Calculated properties

reaction Mo(EtCp)* + O* → Mo(cyclo[C(CHCH3)CHCHCHCH])* + OH* on Mo(110)
functional: rev-vdW-DF2
remark: this method missed its lab check; the barrier may be too low, as DFT didn't follow the whole path
activation energy Ea (reference: reactants adsorbed separately): 1.56 eV

the reaction Ru(CH2CHCH2)2* + O* → Ru(CH2CHCH2)* + CH2CHCH2O* on Ru(0001)
functional: r²SCAN+rVV10//rev-vdW-DF2
remark: the same calculation in rev-vdW-DF2 missed its lab check; the path may rise further; a lower path, on which other bonds change too, may exist; the barrier may be far too high, as the path may not begin at the reactant's lowest pose; only an estimate, as no saddle converged
activation energy Ea (reference: reactants adsorbed separately): 2.15 eV

reaction CHC* + O* → C2* + OH* on the Rh(111) surface
functional: optB88-vdW//rev-vdW-DF2
remark: the same calculation in rev-vdW-DF2 missed its lab check
activation energy Ea (reference: reactants adsorbed separately): 1.72 eV